Simulation summary

Bi₂S₂Te in C2/m (+1.5% axial strain along [100] at fixed cross-section) was studied in HSE06+D3(BJ), where its lowest optical phonon at the zone centre (negative if imaginary) equals 46.47 cm⁻¹.

Within PBEsol+D3(BJ), KMg₄SbBi₂ in P4/mmm (+2.4% [001] uniaxial strain) is found to have a lowest optical phonon at the zone centre (negative if imaginary) of 43.96 cm⁻¹.

Within GGA-PBEsol, Ir2CuPt in Fm-3m is found to have a lowest optical phonon at the zone centre (negative if imaginary) of 70.05 cm⁻¹.

Within MACE-MPA-0 (machine-learned potential), CaCdHf₂O₆ in Imm2 is found to have a lowest optical phonon at the zone centre (negative if imaginary) of 60.17 cm⁻¹.

Within DFT-LDA, NaLiH₄O₂BrI in Pm is found to have a lowest optical phonon at the zone centre (negative if imaginary) of 44.43 cm⁻¹, a mean electronic relative permittivity of 3.136 and a long-wavelength refractive index (mean over directions) of 1.771.

Fe₂InB₂ in Cmmm was studied in MACE-MPA-0 (machine-learned potential) (remark: not the ground state), where its lowest optical phonon at the zone centre (negative if imaginary) equals 88.68 cm⁻¹.

Within r²SCAN, NbVRh₂Pt₂Zn₂ in C222 is found to have a lowest optical phonon at the zone centre (negative if imaginary) of 91.30 cm⁻¹.

Fr₃LaF₆ in I4/m was studied in GGA-PBEsol, where its lowest optical phonon at the zone centre (negative if imaginary) equals -48.52 cm⁻¹, its mean electronic relative permittivity equals 2.399, its long-wavelength refractive index (mean over directions) equals 1.549 and its birefringence (extraordinary less ordinary index) equals 0.021.

Within GGA-PBEsol, Li₂ZnSnSTe₃ in Cm is found to have a lowest optical phonon at the zone centre (negative if imaginary) of 47.44 cm⁻¹.

Within r²SCAN, LaCr₂Si₂C in P4/mmm (-1% [001] uniaxial strain) is found to have a lowest optical phonon at the zone centre (negative if imaginary) of 162.2 cm⁻¹.

Within GGA-PBEsol, AlTeS in Cmcm (at 4.5 GPa) is found to have a lowest optical phonon at the zone centre (negative if imaginary) of -145.2 cm⁻¹.

CdZn₇S₆Se₂ in P3m1 was studied in PET-OMAD-S (machine-learned potential), where its lowest optical phonon at the zone centre (negative if imaginary) equals 27.48 cm⁻¹, its mean lattice thermal conductivity at 300 K equals 10.85 W/(m K), its lattice thermal conductivity across the c axis at 300 K equals 11.86 W/(m K), its lattice thermal conductivity along the c axis at 300 K equals 8.815 W/(m K) and its mean lattice thermal conductivity at 300 K with a single isotope of each element equals 11.37 W/(m K).

Within GGA-PBEsol, FrCs₂I₃Cl₆ in C2/m is found to have a lowest optical phonon at the zone centre (negative if imaginary) of 31.40 cm⁻¹, a mean electronic relative permittivity of 3.563 and a long-wavelength refractive index (mean over directions) of 1.888.

Within r²SCAN, La4SnSe3 in I4/mmm (+1.6% uniaxial strain along [100], other dimensions held) is found to have a lowest optical phonon at the zone centre (negative if imaginary) of 66.71 cm⁻¹.

TaNbAsP in Pc (under biaxial strain of +0.5% in the (010) plane) was studied in SOGGA, where its lowest optical phonon at the zone centre (negative if imaginary) equals 116.2 cm⁻¹.

Within r²SCAN, Cd5SSe3Te in R3m (+2.4% uniaxial strain along [11-20], other dimensions held) is found to have a lowest optical phonon at the zone centre (negative if imaginary) of 23.00 cm⁻¹.

Within r²SCAN, scheelite-type hafnium silicate in I4₁/a (under biaxial strain of +2.4% in the (110) plane) is found to have a lowest optical phonon at the zone centre (negative if imaginary) of 132.5 cm⁻¹, a mean electronic relative permittivity of 4.034 and a long-wavelength refractive index (mean over directions) of 2.009. As measured, unstrained HfSiO4 (phase not stated) has an electronic permittivity of 3.8.

YScCdAg in F-43m was studied in vdW-DF3-opt1, where its lowest optical phonon at the zone centre (negative if imaginary) equals 70.62 cm⁻¹.

Zr₃Te in Pm-3m was studied in GGA-PBEsol, where its lowest optical phonon at the zone centre (negative if imaginary) equals 147.5 cm⁻¹.

trisodium phosphate in I-42m was studied in GGA-PBEsol, where its lowest optical phonon at the zone centre (negative if imaginary) equals 129.2 cm⁻¹, its mean electronic relative permittivity equals 2.294, its long-wavelength refractive index (mean over directions) equals 1.514 and its birefringence (extraordinary less ordinary index) equals 0.008. Experiment gives Na3PO4 (P-421c) a refractive index of 1.493 (at 589 nm, least principal value).

L12 MnNi₃ (+2% axial strain along [110] at fixed cross-section) was studied in HSE, where its lowest optical phonon at the zone centre (negative if imaginary) equals 195.9 cm⁻¹.

Within r²SCAN, Ga₃AlN₃As in Pm (under biaxial strain of -1.2% in the (001) plane) is found to have a lowest optical phonon at the zone centre (negative if imaginary) of 65.55 cm⁻¹.

HfV2C2 in R-3m was studied in GGA-PBEsol, where its lowest optical phonon at the zone centre (negative if imaginary) equals 149.8 cm⁻¹.

Within PET-OMat-S (machine-learned potential), Au₂AlGaS₄ in I-4 is found to have a lowest optical phonon at the zone centre (negative if imaginary) of -33.18 cm⁻¹.

Sn₂PbSi₅ in P-42m (-2.25% [001] uniaxial strain) was studied in DFT-LDA, where its lowest optical phonon at the zone centre (negative if imaginary) equals 57.75 cm⁻¹.

Within PET-OMAD-S (machine-learned potential), Ga₂AlNAs₂ in P3m1 is found to have a lowest optical phonon at the zone centre (negative if imaginary) of 55.01 cm⁻¹.

Within GGA-PBEsol, GaAl₂PSb₂ in Imm2 is found to have a lowest optical phonon at the zone centre (negative if imaginary) of 60.76 cm⁻¹.

RbLiZnS₂ in C2/c (+4.5% biaxial strain parallel to (100), zero out-of-plane strain) was studied in r²SCAN, where its lowest optical phonon at the zone centre (negative if imaginary) equals 37.87 cm⁻¹, its mean electronic relative permittivity equals 3.920 and its long-wavelength refractive index (mean over directions) equals 1.980.

Cu₄Zn₃Al in I4/mmm was studied in r²SCAN, where its lowest optical phonon at the zone centre (negative if imaginary) equals 81.75 cm⁻¹.

Within SevenNet-l3i5 (machine-learned potential), AlB2-type zirconium diboride (-2.4% [1-100] uniaxial strain) is found to have a lowest optical phonon at the zone centre (negative if imaginary) of 340.7 cm⁻¹.

Within MACE-MPA-0 (machine-learned potential), BaNi₃O₄ in Cmmm (with the lattice vectors of BaCu₃O₄) is found to have a lowest optical phonon at the zone centre (negative if imaginary) of 70.32 cm⁻¹.

Within PET-OMAD-S (machine-learned potential), Pb2CaAsBr2Cl in P4/mmm (on the lattice of Pb2CaSbBr2Cl) is found to have a lowest optical phonon at the zone centre (negative if imaginary) of -42.95 cm⁻¹.